Simulation summary

Hg₃PbS₂Se₂ [Fmm2] / PBEsol / energy of formation -0.19 eV/atom
BaGeO₆Os [P3̄1c] / r2SCAN / energy of formation -1.86 eV/atom
AsS₃Sc₃ [P2₁/m] / WC (remark: doubtful: it includes the strain energy of another functional's geometry) / energy of formation -1.84 eV/atom
F₆MnNa₂ [P3̄1m] / HSE06 (remark: doubtful: it includes the strain energy of another functional's geometry) / energy of formation -2.71 eV/atom